DFT results

At the RPBE ΔSCF on r²SCAN+rVV10 geometries level, a Si atom (in C9H24NO3Si, which has no bond to the surface; bonded to 3 O and C) of reacted (3-aminopropyl)triethoxysilane (turned into C9H24NO3Si (with H from the slab, with no bond to the surface)) on H/Ru(0001) (1 ML, fcc hollow) (coverage = 0.63/nm2) (remark: not checked against measurements; other products may be lower; the hole is probably overscreened in this small cell) shows a core-level Si 2p3/2 binding-energy shift (relative to Si bonded to 3 O and C in gaseous APTES, after adding the adsorbate-free surface's work function) of 0.78 eV. At the PBEsol ΔSCF on r²SCAN+rVV10 geometries level, a Si atom (in Cl2H2NSi; bonded to N and 2 Cl, and to O of the surface) of the adsorbed product of the step O-SiCl3* + NH3 → O-SiCl2(NH2)* + HCl (earlier: SiCl4 binds at O-H and loses Cl as HCl) on α-cristobalite SiO₂(101) surface with 4.9 single silanol groups per nm² (coverage = 0.61/nm2) (remark: not checked against measurements; the product may have lower forms) shows a ΔE_B(Si 2p3/2) relative to Si bound to 4 Cl in SiCl₄(g) of -1.23 eV.